r²SCAN gives the (100) surface plane of Li2WO4 in Fd-3m a surface energy of 0.48 J/m2. r²SCAN predicts that the (11-20) surface plane of Ca3MoO6 in R3 has a surface energy of 1.05 J/m2. r²SCAN predicts that the (210) surface plane of Fe3Cd2B in P4_132 has a surface energy of 1.09 J/m2. r²SCAN predicts that the (001) surface of TaNi2Ru in P4/mmm has a surface energy of 2.84 J/m2. r²SCAN gives the (100) surface plane of BaCaYRu4Si4 in Cmmm a surface energy of 0.22 J/m2. r²SCAN gives the (0001) surface plane of Ti2TaAuC2 in P6_3/mmc a surface energy of 1.70 J/m2. r²SCAN predicts that the (100) surface plane of monoclinic NbO(PO4) in P2_1/c has a surface energy of 1.04 J/m2. r²SCAN gives the (0001) surface of Ti14Nb5O4N17 in P3m1 a surface energy of 0.04 J/m2. r²SCAN gives the (111) surface plane of Zn19Sn(CN2)20 in P1 a surface energy of 0.36 J/m2. r²SCAN+U+rVV10 gives the (010) surface plane of alpha-Cu(NO3)2 a surface energy of 0.19 J/m2. r²SCAN+rVV10 gives the (338) surface plane of Ca2MgTe3 in Cmc2_1 a surface energy of 0.62 J/m2. r²SCAN+rVV10 predicts that the (001) surface plane of PtBi2 in I4/mmm has a surface energy of 0.35 J/m2.